Calculations on InSe3 in P1 (at 300 K) with r2SCAN+rVV10 yield a median phonon group velocity (heat-carrying modes, minimum-κ direction) of 0.89 km s⁻¹ and a median lifetime of heat-carrying phonons along the direction of lowest thermal conductivity of 9.0 ps.